Simulation summary

With r²SCAN, we obtain for an O vacancy with added H near the interface of HfO2 on Si(001) (1.1 Å into the amorphous HfO2 from interface 1, the upper (001) face of Si against HfO2) (remark: one site in one model; not checked against measurements) an E_bind(H) referenced to H interstitial 6.9 Å deep in a-HfO2, E_F = E_V of Si, positive for binding of 0.15 eV, an E_b (>0 bound) vs. interstitial H at 6.9 Å in a-HfO2, E_F at Si mid-gap of 0.15 eV and an E_B for H relative to H_i 6.9 Å into a-HfO2 (E_F at Si CBM, E_B > 0 bound) of 0.15 eV.